wolframite-type MnMoO4 (space group P2/c) was studied in r2SCAN+U, where its bulk modulus B equals 129 GPa.
AgFeSe2O8 (space group C2/m) was studied in r2SCAN+U, where its bulk modulus B equals 45 GPa.
GaCu2BSe4 (space group I-4) was studied in r²SCAN, where its bulk modulus B equals 81 GPa.
Within r²SCAN, CoMnB3 (space group Cmcm) is found to have a bulk modulus B of 247 GPa.
Within r²SCAN, A-site-ordered perovskite V4Cu3AgO12 is found to have a bulk modulus B of 242 GPa.
layered perovskite Sr2RuO4 (space group I4/mmm) was studied in r²SCAN, where its bulk modulus B equals 147 GPa.
Within r²SCAN, Al2TeSe2 (space group I41md) is found to have a bulk modulus B of 27 GPa.
Within r2SCAN+rVV10, Zn5Se4S (space group I-4) is found to have a bulk modulus B of 70 GPa.
Within r2SCAN+U, Ti2GdNaO6 (space group Pmn21) is found to have a bulk modulus B of 174 GPa.
V6GeSi (space group Pm-3) was studied in r²SCAN, where its bulk modulus B equals 201 GPa.
Al2CoTa3C (space group Fd-3m) was studied in r²SCAN, where its bulk modulus B equals 229 GPa.
Within r2SCAN+U, dimolybdenum trioxide (space group R-3c) is found to have a bulk modulus B of 196 GPa.